Calculated properties

Task: estimate the TPSS result for trigonal GeSi5C5Sn in No. 156 (remark: doubtful: it includes the strain energy of another functional's geometry).
Answer: formation energy 0.14 eV per atom

Q: What does PBEsol give for monoclinic Mn3Co2Ni7 in No. 10 ((001)-plane biaxial strain: +1.6%)?
A: The unit-cell parameter a is 5.032 Å, the cell length b is 3.522 Å, the cell parameter along the c axis is 7.729 Å, the volumetric mass density is 8.827 g/cm^3, the average nearest-neighbor distance is 2.448 Å and the shortest center-to-vertex distance in the Mn coordination polyhedron is 2.441 Å.

Task: estimate the revTPSS result for orthorhombic PbSrRu2O6 in No. 44 (remark: doubtful: it includes the strain energy of another functional's geometry).
Answer: formation energy -1.37 eV per atom

Q: What does RPBE give for MoIr in P-6m2?
A: The formation energy is -0.20 eV per atom.

Task: estimate the PBE result for cubic RuSi2 in No. 225.
Answer: mean atomic volume 15.3 Å³ per atom

Q: What does LDA give for tetragonal Pt2AgZn in No. 123?
A: The mean atomic volume is 14.4 Å³ per atom.

Task: estimate the PBE result for trigonal W2V2Se3Te5 in No. 156 (spin polarization neglected) (remark: doubtful).
Answer: density of states N(E) averaged over approximately E_F ± 0.4 eV 0.495 states/eV per atom

Q: What does PBE+rVV10L give for cubic Mn3RhN in No. 221 (external pressure of 3 GPa) (remark: without LO-TO splitting)?
A: The highest Γ-point phonon frequency is 608 cm^-1.

Q: What does PBE0@PBE give for orthorhombic W3TeO12 in No. 47?
A: The computed energy band gap is 3.40 eV.

Q: What does LAK give for SnSiGe2 in R3m (remark: doubtful)?
A: The density of states N(E) averaged over approximately E_F ± 0.2 eV is 0.012 states/eV per atom.

Task: estimate the PBEsol result for hexagonal Nb2SiAs in No. 194.
Answer: formation energy -0.51 eV per atom

Task: estimate the PBEsol result for rhombohedral Ti4NbN5 in No. 166.
Answer: wavenumber of the lowest-lying optical phonon at the Brillouin zone centre (negative if imaginary) 132.5 cm^-1

Q: What does WC give for Fe5Pt2Ni3 in P4/mmm (+1% biaxial strain in the (001) plane, other dimensions held)?
A: The total magnetic moment per atom is 1.62 μB per atom.

Q: What does PBE+D3(BJ) give for TiMoTe4 in P21/m (-3% biaxial strain in the (001) plane)?
A: The density of states N(E) averaged over approximately E_F ± 0.4 eV is 0.464 states/eV per atom, the strain energy is 16.63 meV atom⁻¹ and the average in-plane stress (σ_xx + σ_yy)/2 (tensile > 0) is -3.401 GPa.

Task: estimate the PBE result for hexagonal V2MnGeP in No. 194.
Answer: maximum local spin moment 0.740 μB

Q: What does PBEsol give for tetragonal TiCoNiAl in No. 99?
A: The density of states N(E) averaged over approximately E_F ± 0.2 eV is 0.898 states/eV per atom, the average electron speed at the Fermi level is 2.553 10⁵ m/s, the spin polarization near the Fermi level is 0.76 % and the maximum local spin moment is 0.490 μB.

Task: estimate the PBE+D3(BJ) result for rhombohedral Sb2SSeTe in No. 160 (+1.5% biaxial strain parallel to (0001), zero out-of-plane strain).
Answer: strain energy 4.216 meV atom⁻¹ and average in-plane stress (σ_xx + σ_yy)/2 (tensile > 0) 1.662 GPa

Q: What does r²SCAN give for trigonal ScGaN2 in No. 156?
A: The mean atomic volume is 13.0 Å³ per atom.

Q: What does WC give for tetragonal SiZr2TiO8 in No. 82?
A: The reciprocal of the direction-averaged inverse hole effective mass is 2.241 m0.

Q: What does GW (G0W0 from LDA) give for trigonal CdZnTe2 in No. 156?
A: The computed energy band gap is 1.43 eV.

Task: estimate the SevenNet-l3i5 (machine-learned potential) result for trigonal Au2CuIn in No. 156.
Answer: formation energy 0.06 eV per atom

Task: estimate the PBEsol result for monoclinic Pt2AgCu3 in No. 6.
Answer: unit-cell parameter a 4.667 Å, cell length b 2.704 Å, cell parameter along the c axis 6.481 Å, volumetric mass density 13.98 g/cm^3, average nearest-neighbor distance 2.594 Å and lattice parameter β (conventional cell) 90.61 deg

Task: estimate the LDA result for alpha-GeTe in R3m (+1% biaxial strain in the (0001) plane).
Answer: computed energy band gap 0.44 eV
As measured, unstrained GeTe (R3m) has an optical gap of 0.5 eV.

Q: What does revPBE give for monoclinic ScGa2AlN4 in No. 6 (under uniaxial strain of -2% in the [010] direction)?
A: The electron effective mass m* is 0.28 m0.

Task: estimate the MACE-MPA-0+D3(BJ) (machine-learned potential) result for trigonal In3GaSe4 in No. 156 (remark: without LO-TO splitting).
Answer: highest Γ-point phonon frequency 253 cm^-1

Q: What does PBE give for orthorhombic CdSeO3 in No. 62 (sheared by +1.12% between the [010] and [100] axes)?
A: The strain energy is 0.094 meV atom⁻¹ and the σ_shear is 0.190 GPa.

Task: estimate the PBEsol result for tetragonal In3O4I in No. 123.
Answer: volumetric mass density 6.723 g/cm^3, average nearest-neighbor distance 2.311 Å, unit-cell parameter a 3.872 Å, cell parameter along the c axis 8.821 Å and ⟨d⟩ from the I site to its 22 NNs 3.732 Å

Q: What does r²SCAN give for monoclinic In4AlGaN6 in No. 8?
A: The electron effective mass m* is 0.10 m0.

Q: What does revTPSS give for monoclinic NbTi3O8 in No. 12 ((001)-plane biaxial strain: +1.5%)?
A: The total magnetic moment per atom is 0.08 μB per atom.

Task: estimate the HSE06@PBE result for hexagonal Na2S in No. 194.
Answer: computed energy band gap 2.59 eV

Task: estimate the rigid-ion Morse (force field) result for GeSi3O8 in C2/m (-1% biaxial strain in the (100) plane).
Answer: mean atomic volume 8.5 Å³ per atom

Q: What does LDA give for layered Li2MnO3 (remark: doubtful)?
A: The reciprocal of the direction-averaged inverse hole effective mass is 3.511 m0.